DFT results

With optB86b-vdW, we obtain for monoclinic WPtS3Se [Cm] a density of states within about 0.2 eV of the Fermi energy of 0.526 states/eV per atom.
With DFT-LDA, we obtain for rhombohedral ordered GaP0.5Sb0.5 [R3m] (-2.4% uniaxial strain along [0001]) a density of states within about 0.2 eV of the Fermi energy of 0.044 states/eV per atom.
Calculations on tetragonal La4Co2Zn2BC [I4/mmm] with PBEsol+SOC yield a density of states within about 0.2 eV of the Fermi energy of 0.655 states/eV per atom.
With DFT-LDA, we obtain for orthorhombic intermetallic BaSn2 [Imma] a density of states within about 0.2 eV of the Fermi energy of 0.468 states/eV per atom.
Calculations on tetragonal palladium monosilicide [P4/nmm] with MS1 yield a density of states within about 0.2 eV of the Fermi energy of 0.235 states/eV per atom and a mean carrier speed at the Fermi energy of 7.243 10⁵ m/s.
With r²SCAN+D3(BJ), we obtain for Ti2AlN MAX phase a density of states within about 0.2 eV of the Fermi energy of 0.445 states/eV per atom.
With r²SCAN+SOC, we obtain for BaZnIn3 [I4mm] a density of states within about 0.2 eV of the Fermi energy of 0.342 states/eV per atom.
Calculations on tetragonal intermetallic SrTiPt2Al [I-4m2] with HSE06 hybrid DFT yield a density of states within about 0.2 eV of the Fermi energy of 0.716 states/eV per atom.